First-principles data

According to r²SCAN+U, SrV4O10 (P-1) (remark: the magnetic order is undecided) has a magnetic moment of 0.13 μ_B/atom.
At the r2SCAN level, Ga$_{11}$In$_{12}$Si$_{2}$P$_{23}$ (No. 6) shows a density of 4.40 g/cm³, an energy above the lowest-energy combination of other phases of 56 meV atom⁻¹ and a cohesive energy per atom of 3.44 eV atom⁻¹.